Calculated properties

Calculations on the reaction Mo(cht)(CO)3 → C10H7MoO3* + H* (by C-H scission; Mo(cht)(CO)3 = tricarbonyl(cycloheptatriene)molybdenum) at a full inhibitor layer of bis(dimethylamino)dimethylsilane (bound by SiMe2(NMe2)2 → SiC4H12N* + C2H6N*; 1.3 per nm²) on bare tungsten(110) (surface cell area 1.48 nm²) with optB88-vdW//r2SCAN+rVV10 (remark: not checked against measurements; the inhibitors move aside, over an unknown barrier) yield a final-state energy with products adsorbed, relative to reactants at infinite separation of -0.52 eV.